Simulation summary

When La2CdThO6 [No. 166] is calculated with HSE06, the computed VBM–CBM gap is 3.1 eV.

We ran PBE on BaTi2As2O [P4/mmm] and found that its magnetization M is 0.0 μB/atom.

When MnAlCl5 [No. 15] is calculated with r2SCAN+U, the mean atomic volume is 27 Å3/atom.

We ran PBEsol on Cs2RbHgF5 [No. 25] and found that its magnetization M is 0.0 μB/atom.